[hybrid DFT (HSE06)] BaIrNiSi2 (I-4m2), Mn substituting for Ir, 1 in 5: density of states within about 0.4 eV of the Fermi energy = 0.309 states/eV per atom
[rVV10] PtSSe (Cm), I_Se (site 3 of 4), dopant: I, 25%: density of states within about 0.4 eV of the Fermi energy = 0.355 states/eV per atom
[hybrid DFT (HSE06)] V₄Co₃Ru (Im-3m): density of states within about 0.4 eV of the Fermi energy = 0.410 states/eV per atom, electron spin polarization in an energy window around EF = 70.45 %, largest single-site spin moment (m_max) = 1.818 μB
[HSE03] Ta₃Mo₂ (R-3m), V_Mo⁰, 35-atom simulation cell: density of states within about 0.4 eV of the Fermi energy = 0.662 states/eV per atom
[DFT (LDA)] Cu₃In (C2/m), Al_In, site fraction 1/8: density of states within about 0.4 eV of the Fermi energy = 0.277 states/eV per atom
[DFT (r2SCAN)] alpha-TiAu, Re_Au, site fraction 1/16 (remark: doubtful: the average over energy may be far from the value at the Fermi level itself, and can even change the other way): density of states within about 0.4 eV of the Fermi energy = 0.614 states/eV per atom
[DFT (PBEsol)] MnFe11Pt4Pd2Ni2 (I4mm): density of states within about 0.4 eV of the Fermi energy = 0.990 states/eV per atom, electron spin polarization in an energy window around EF = -24.50 %, largest single-site spin moment (m_max) = 2.944 μB, ΔE_mix vs. P4mm Fe₆Pt₂PdNi and P4mm Mn₆Pt₂PdNi = 8.405 meV/atom
[r2SCAN+SOC] Y₂IrAuC (P4/mmm), Ni_Au, dopant: Ni, 25%: density of states within about 0.4 eV of the Fermi energy = 0.371 states/eV per atom
[DFT (PBEsol)] La₅Ga₂ (Ibam): density of states within about 0.4 eV of the Fermi energy = 1.161 states/eV per atom
[DFT (r2SCAN)] Sc₃PtAu₂In₃ (P31m), Cu_Au, site fraction 1/6: density of states within about 0.4 eV of the Fermi energy = 0.433 states/eV per atom
[MVS] Mg₂PdNi (P4/mmm): density of states within about 0.4 eV of the Fermi energy = 0.376 states/eV per atom
[hybrid DFT (HSE06)] Mg₃HfZr₁₂ (P4/mmm), Cu_Mg (site 1 of 2), site fraction 1/6: density of states within about 0.4 eV of the Fermi energy = 0.858 states/eV per atom